Simulation summary

Crystal; Symmetry; Case; Method; E_ads^RPA(CO) [eV]
MoRu₇; P-6m2; (0001) slab; RPA, on RPBE's structures; -1.62